## trigonal Al4SeS3 (P3m1, no. 156), on the lattice of Ga4SeS3
HSE06@PBE results
computed bandgap: 1.85 eV

## monoclinic Ge3Sb2S3Te3 (Cm, no. 8), +1.5% biaxial strain in the (100) plane
PBE0@PBE results
computed bandgap: 1.30 eV

## orthorhombic PbMg2SeTe2 (Imm2, no. 44), +2% uniaxial strain along [010]
HSE06@PBE results
computed bandgap: 1.79 eV

## Mg2GeO4 (P-3m1), -1% biaxial strain in the (0001) plane
HSE06@PBE results
computed bandgap: 5.16 eV
observed: Mg2GeO4 (spinel, Fd-3m): optical gap 5.1 eV (film, spectroscopic ellipsometry)